{"compound": "OH-terminated amorphous HfO2 (6.7 OH nm⁻²)", "system": "F atom (bonded to Hf of the surface) of reacted ClF3 (split into ClF (with no bond to the surface) and 2 × F (on Hf)), at a coverage of 0.84/nm²", "method": "PBEsol ΔSCF on r²SCAN+rVV10 geometries", "remark": "not checked against measurements; one small patch, and a learned potential made the glass; other products may be lower", "F 1s core-level shift vs. the mean of the 3 F atoms bonded to Cl in gas-phase ClF3 [eV]": -4.87}
{"compound": "Sn interstitial in hydrogenated amorphous silicon carbonitride (a-SiCN:H, 21 at.% H)", "system": "average of the lowest-energy sites of the cells", "method": "PBEsol on r²SCAN geometries", "remark": "not checked against measurements; the glass is a bond-switching model; the guest binds to a flaw of the glass in some cells; charge or spin leaves the guest in some cells; a charge between them is left out, as it didn't stay on the guest; inside a band", "E(2+/4+) - E_VBM [eV]": -0.11}